First-principles data

overall deposition reaction Rh(CH2CHCH2)(CO)2(g) + 21/4 O2(g) → Rh(s) + 5 CO2(g) + 5/2 H2O(g) | RPBE//rev-vdW-DF2 (remark: this method missed its lab check, putting depositions too far uphill) | electronic reaction energy -22.41 eV | reaction free energy with each gas at 1 bar (200 °C) -22.64 eV | reaction free energy with each gas at 1 bar (300 °C) -22.72 eV | reaction free energy with each gas at 1 bar (400 °C) -22.81 eV
reaction NiCp(NO)(g) → Ni(s) + 13/4 C(s) + 1/2 CO2(g) + 1/2 N2(g) + 5/4 CH4(g) | rev-vdW-DF2 (remark: this method missed its lab check, putting depositions too far uphill) | electronic reaction energy -4.15 eV | reaction free energy with each gas at 1 bar (200 °C) -4.89 eV | reaction free energy with each gas at 1 bar (300 °C) -5.03 eV | reaction free energy with each gas at 1 bar (400 °C) -5.16 eV
reaction NiCl2(g) + HCOOH(g) → Ni(s) + CO2(g) + 2 HCl(g) | rev-vdW-DF2 (remark: this method missed its lab check, putting depositions too far uphill) | electronic reaction energy -1.41 eV | reaction free energy with each gas at 1 bar (200 °C) -1.99 eV | reaction free energy with each gas at 1 bar (300 °C) -2.07 eV | reaction free energy with each gas at 1 bar (400 °C) -2.16 eV
reaction W((CH3)3CN)2(N(CH3)2)2(g) + CH3CH2OH(g) → W(s) + 2 CH3NCH2(g) + CH3CHO(g) + 2 CH3CN(g) + 4 CH4(g) | r2SCAN+rVV10//rev-vdW-DF2 (remark: this method missed its lab check, putting depositions too far uphill) | electronic reaction energy 4.07 eV | reaction free energy with each gas at 1 bar (200 °C) -1.74 eV | reaction free energy with each gas at 1 bar (300 °C) -2.80 eV | reaction free energy with each gas at 1 bar (400 °C) -3.85 eV
reaction ZrCpCl3(g) + 7/6 Si3H8(g) → ZrSi2(s) + CpH(g) + 3/2 SiCl2(g) + 25/6 H2(g) | rev-vdW-DF2 (remark: this method missed its lab check, putting depositions too far uphill) | electronic reaction energy 2.68 eV | reaction free energy with each gas at 1 bar (200 °C) 0.07 eV | reaction free energy with each gas at 1 bar (300 °C) -0.43 eV | reaction free energy with each gas at 1 bar (400 °C) -0.92 eV
reaction Ir(hfac)(CO)2(g) + 15/2 N2O(g) → Ir(s) + 5/2 CF2O(g) + 9/2 CO2(g) + 15/2 N2(g) + HF(g), hfac: hexafluoroacetylacetonate | rev-vdW-DF2 (remark: this method missed its lab check, putting depositions too far uphill) | electronic reaction energy -18.61 eV | reaction free energy with each gas at 1 bar (200 °C) -24.11 eV | reaction free energy with each gas at 1 bar (300 °C) -25.16 eV | reaction free energy with each gas at 1 bar (400 °C) -26.22 eV
reaction Co(CH2CHCH2)(CO)3(g) + 1/6 (CH3)2NNH2(g) → Co(s) + 3/2 CH2CCH2(g) + 3/2 CO2(g) + 1/3 HCN(g) | optB88-vdW//rev-vdW-DF2 (remark: this method missed its lab check, putting depositions too far uphill) | electronic reaction energy 1.51 eV | reaction free energy with each gas at 1 bar (200 °C) -0.05 eV | reaction free energy with each gas at 1 bar (300 °C) -0.34 eV | reaction free energy with each gas at 1 bar (400 °C) -0.63 eV
reaction CoCp2(g) + 2 SiH4(g) → CoSi2(s) + 5 C2H2(g) + 4 H2(g) | r2SCAN+rVV10//rev-vdW-DF2 (remark: this method missed its lab check, putting depositions too far uphill) | electronic reaction energy 9.13 eV | reaction free energy with each gas at 1 bar (200 °C) 4.49 eV | reaction free energy with each gas at 1 bar (300 °C) 3.63 eV | reaction free energy with each gas at 1 bar (400 °C) 2.75 eV
the reaction Ti(CH3)2Cp2(g) + SiCl4(g) → TiSi(s) + 6 C2H2(g) + 4 HCl(g) | optB88-vdW//rev-vdW-DF2 (remark: this method missed its lab check, putting depositions too far uphill) | electronic reaction energy 16.97 eV | reaction free energy with each gas at 1 bar (200 °C) 10.09 eV | reaction free energy with each gas at 1 bar (300 °C) 8.84 eV | reaction free energy with each gas at 1 bar (400 °C) 7.58 eV
reaction Hf(N(CH3)2)3Cp(g) + 2 SiH3Cl(g) → HfSi(s) + SiCl2(g) + 4 C2H4(g) + 3 HCN(g) + 5 H2(g) | r2SCAN+rVV10//rev-vdW-DF2 (remark: this method missed its lab check, putting depositions too far uphill) | electronic reaction energy 10.57 eV | reaction free energy with each gas at 1 bar (200 °C) 2.70 eV | reaction free energy with each gas at 1 bar (300 °C) 1.28 eV | reaction free energy with each gas at 1 bar (400 °C) -0.14 eV